Computed values

DFT (r2SCAN) run on ordered MgPbSTe₀.₅Se₀.₅ (#6) finished: volume = 31.6 Å^3/atom
hybrid DFT (HSE06) run on SrMg5Se6 (C2/m) finished: calculated E_g^dir = 3.200 eV
DFT (PBEsol) run on FeSb₂O₆ (#162) finished: near-Fermi-level density of states (DOS, window half-width ≈ 0.2 eV) = 0.487 states/eV per atom, spin polarisation near the Fermi level = -96.18 %, G_VRH = 60.38 GPa, modulus of elasticity (Hill average) = 159.2 GPa, c11 = 291.6 GPa, c12 = 151.7 GPa
hybrid DFT (HSE06) run on Na₂ScBiSe₂S₂ (#10), +1.5% biaxial strain in the (001) plane finished: volume = 24.0 Å^3/atom